First-principles data

| Crystal | Space group | Case | Method | Remark | Result |
|---|---|---|---|---|---|
| La3GaO | R-3m | S substituting for O, 1 in 7 | DFT (PBEsol) | - | electronic DOS in a window of about ±0.4 eV centered on the Fermi energy 0.713 states/eV per atom |
| pyrite-type SnO2 | Pa-3 | As substituting for O, 1 in 16 | DFT (r2SCAN) | - | cell length a 5.260 Å; mean distance between the dopant and its 3 nearest neighbours 2.257 Å; change in cell volume per atom 9.438 % |
| K$_4$InCl$_5$ | I4/m | - | PET-OMAD-S (machine-learned potential) | - | formation enthalpy -1.7 eV/atom |
| MnAu$_4$Ag | P4/mmm | - | DFT (PBEsol) | not the ground state | electronic DOS in a window of about ±0.4 eV centered on the Fermi energy 0.362 states/eV per atom; spin polarization near the Fermi level -23.70 %; highest spin magnetic moment among all atomic sites 3.954 Bohr magnetons |
| CuAlSSe | I2$_1$2$_1$2$_1$ | - | DFT (r2SCAN) | - | calculated maximum gap around the Fermi energy 1.820 eV; calculated HOMO-LUMO energy gap ΔE$_{HL}$ 1.820 eV |
| GaSi3C3N | Pm | neutral C vacancy (site 3 of 3), 32-atom cell, from the pure elements | DFT (r2SCAN) | - | formation enthalpy 5.3 eV |
| ordered VSnS$_{2.5}$Se$_{1.5}$ | Pm | Cl$_{Se}$ center (site 2 of 3), 1 in 6 | vdW-DF2 | doubtful: it includes the strain energy of another functional's geometry | ΔE$_{sub}$ -1.6 eV |
| NaLiZnSe2 | C2/m | (110) facet, 15.2 Å film | optB88-vdW | doubtful: it includes the strain energy of another functional's geometry | surface energy per unit area 0.6 J m-2 |
| Sc$_5$Ru$_4$Rh | P4/mmm | (1 1 0) slab, 6.7 Å film | HISS | - | calculated band-gap energy 0.0 eV |
| AlB$_2$P$_2$As | C2 | (1 0 0) slab, 15.4 Å film | r2SCAN+SOC | - | IP 5.0 eV |
| Au8CuSn2 | C2/m | - | hybrid DFT (HSE06) | - | electronic DOS in a window of about ±0.4 eV centered on the Fermi energy 0.271 states/eV per atom |
| Rh2MoO6 | P42/mnm | (001) surface, 9.0 Å film | HISS | doubtful | calculated band-gap energy 1.2 eV |
| Sr$_2$ScIr$_4$Ge$_3$ | P$\bar{4}$m2 | neutral Sc$_{Ir}$ center (site 1 of 3), 30-atom cell, from the pure elements | DFT (PBEsol) | - | formation enthalpy 0.4 eV |
| Pd13Cu3 | Amm2 | neutral Pd-on-Cu antisite (next to 2 Cu and 10 Pd), 32-atom cell | DFT (r2SCAN) | - | average outward breathing displacement of the defect's nearest neighbours 0.033 Å; maximum displacement of a host atom from its unrelaxed position 0.064 Å |
| Ti$_5$WGe$_2$Si$_2$ | Cmmm | (0 1 0) slab, 6.5 Å film | hybrid DFT (HSE06) | - | E$_{vac}$ − E$_F$ 3.9 eV |
| Mg$_2$LaPd | Cmcm | (0 0 1) slab, 12.4 Å film | r2SCAN+SOC | - | electronic DOS in a window of about ±0.2 eV centered on the Fermi energy 0.441 states/eV per atom |
| Pd8AgZn2 | C2/m | (100) surface, 19.6 Å film | r2SCAN+SOC | - | E$_{vac}$ − E$_F$ 4.7 eV |
| TaPt | P4/mmm | (110) surface, 9.9 Å film | EAM (force field) | - | surface energy per unit area 2.0 J m-2 |
| SrZnGa$_2$ | Cmcm | (0 0 1) slab, 10.1 Å film | optPBE-vdW | doubtful: it includes the strain energy of another functional's geometry | surface energy per unit area 0.9 J m-2 |
| Ti$_2$CN | P3m1 | - | vdW-DF3-opt2 | - | electronic DOS in a window of about ±0.4 eV centered on the Fermi energy 0.317 states/eV per atom |
| Zr3NO | R-3 | neutral Zr interstitial, 30-atom cell | HSEsol | - | electronic DOS in a window of about ±0.4 eV centered on the Fermi energy 0.326 states/eV per atom |
| Sc3S4 | I4/mmm | - | WC | - | electronic DOS in a window of about ±0.4 eV centered on the Fermi energy 0.304 states/eV per atom |
| Ca$_3$Mg$_3$In$_2$ | P$\bar{6}$2m | - | hybrid DFT (HSE06) | doubtful: it includes the strain energy of another functional's geometry | formation enthalpy -0.2 eV/atom |
| Mn$_5$Ir | P$\bar{6}$2m | (10$\bar{1}$0) slab, 11.3 Å film | hybrid DFT (HSE06) | - | electronic DOS in a window of about ±0.2 eV centered on the Fermi energy 0.650 states/eV per atom |